Calculated properties

| Compound | Symmetry | Theory | Spin-splitting coefficient αCB [eV Å] |
|---|---|---|---|
| Ba3AsCl3 | Pm-3m, #221 | r2SCAN + spin-orbit coupling | 0.00 |
| cubic sodium niobate | - | r2SCAN + spin-orbit coupling | 0.00 |